Simulation summary

Task: estimate the r²SCAN result for orthorhombic PdSe2 in Pbca.
Answer: r2SCAN λ_ep at a hole doping of 0.05 h⁺/atom 0.148, logarithmic average phonon frequency ω_log at 0.05 holes per atom in r2SCAN 4.8 meV, r2SCAN-based critical temperature for superconductivity in anisotropic theory under p-type doping of 0.05 holes per atom 0.0 K and SC transition temperature (r2SCAN, hole-doped, 0.05 h⁺/atom) 0.0 K

Task: estimate the r²SCAN+U result for Ni9O10 in P-1.
Answer: volume 9.4 Å3/atom

Task: estimate the HSE06 result for CuCd2InS4 in Cm.
Answer: calculated band gap 1.11 eV

Q: What does perturbation theory (r²SCAN) give for Mg3Se2S in Cc?
A: The ε_inf specified in the AMSET settings is 4.1.

Q: What does r²SCAN+rVV10 give for RhSbS in P213?
A: The calculated band gap is 1.11 eV.

Task: estimate the r²SCAN+DMFT at 600 K with J = 0.6 eV and a fixed double counting, paramagnetic, with an assumed rate for phonons result for Fe2Co3Ga in P-3m1 (j: 0.6, double counting: fixed, bands: r2scan, kelvin: 600).
Answer: paramagnetic-state electrical resistivity at 600 K from dynamical mean-field theory 122 μΩ·cm and paramagnetic DMFT Seebeck coefficient at 600 K -14.5 uV/K

Q: What does Boltzmann equation in the hybrid HSE06, with Mg's mass set to 65.4 give for MgZn4O5 in P3m1 (temperature: 300, mass of: Mg, mass: 65.4)?
A: The ⟨κ_l⟩ (300 K, BTE, HSE06, one element assigned a different mass) is 42.74 W m⁻¹ K⁻¹, the phonon thermal conductivity κ_ph in the best heat-conducting direction at room temperature from HSE06 Boltzmann transport, with the mass of one atomic species altered is 46.70 W m⁻¹ K⁻¹, the lowest directional κ_L at room temperature from the HSE06 phonon Boltzmann transport equation with one element's mass modified is 34.82 W m⁻¹ K⁻¹, the ratio of maximum to minimum directional lattice thermal conductivity at room temperature from the Boltzmann transport equation with HSE06 and a modified atomic mass for one element is 1.34, the directionally averaged lattice thermal conductivity of the isotopically pure crystal at room temperature from the Boltzmann transport equation using HSE06, with an altered atomic mass for one element is 47.40 W m⁻¹ K⁻¹ and the average phonon linewidth-to-frequency ratio at room temperature from the HSE06 Boltzmann transport equation with the mass of one element altered is 0.86 %.

Q: What does G₀W₀@r²SCAN, with spin-orbit coupling where it matters, averaged at 300 K, over all directions give for AgIn2PSe2 in I-4m2?
A: The average electron effective mass (G0W0) is 0.0889 m0.